First-principles data

When SbMnSe5 [P21/m] is calculated with rVV10, the formation energy is -0.18 eV atom⁻¹.
When Rb2SrZn2S4 [C2/m] (constrained to the Cs2SrZn2S4 lattice) is calculated with PBEsol, the Debye temperature from elastic wave velocities is 205.3 K.